First-principles data

Compound; Case; Method; Remark; Result
OH adsorbed on bare bixbyite Y2O3(111); coverage 0.52 per nm², intact; r²SCAN+rVV10; -; "net Bader charge on the adsorbate -0.81 e; vacuum level shift on adsorption -0.13 eV; magnitude of the adsorbate's Hirshfeld spin moment 0.00 μB"
CC(O)CC(CF2)O adsorbed on Al-terminated θ-CuAl2(001); -; rev-vdW-DF2; the surface itself rearranges; "net Bader charge on the adsorbate -4.42 e; work function change on adsorption (one adsorbate per 1.46 nm²) 0.66 eV; highest harmonic wavenumber of the adsorbate 1431 cm-1"
Hf(NEtMe)4 adsorbed on amorphous SiO2 with 4.1 OH per nm²; coverage 0.69 per nm², intact; r²SCAN+rVV10; "one small patch, and a learned potential made the glass; the surface is metastable, as it has a lower form; at best metastable, as a reacted form is lower in r2SCAN+rVV10"; "net Bader charge on the adsorbate 0.07 e; vacuum level shift on adsorption -0.63 eV"
SiH4 adsorbed on Mo(110) precovered with 8.9 Cl per nm²; 1.12 nm² cell; rev-vdW-DF2; "an adsorbed state may be short-lived; it may split as it lands"; "net Bader charge on the adsorbate 0.00 e; work function change on adsorption 0.00 eV; highest harmonic wavenumber of the adsorbate 2182 cm-1"
iPr-amd adsorbed on Ni/Si-terminated NiSi(010) (axes b < a < c); iPr-amd: N,N'-diisopropylacetamidinate; rev-vdW-DF2; -; "net Bader charge on the adsorbate -0.91 e; work function change on adsorption (one adsorbate per 1.73 nm²) -1.09 eV; highest harmonic wavenumber of the adsorbate 3129 cm-1"
CH₃CH/CoSi₂(110) with mixed Co/Si termination; -; rev-vdW-DF2; -; "net Bader charge on the adsorbate -1.17 e; work function change on adsorption (one adsorbate per 1.21 nm²) -0.24 eV; highest harmonic wavenumber of the adsorbate 2993 cm-1"
1,2,4-triazole adsorbed on Ru(0001), with a full layer of H in fcc hollows; coverage 0.99 per nm², intact; r²SCAN+rVV10; -; "net Bader charge on the adsorbate 0.08 e; work function change on adsorption -0.54 eV"
ClF3 adsorbed on fluorinated monoclinic HfO2(001), with 7.6 bridging F per nm²; coverage 0.95 per nm², intact; r²SCAN+rVV10; "one of several forms of this termination; the surface is metastable, as it has a lower form; at best metastable, as a reacted form is lower in r2SCAN+rVV10"; "net Bader charge on the adsorbate 0.03 e; vacuum level shift on adsorption -0.54 eV"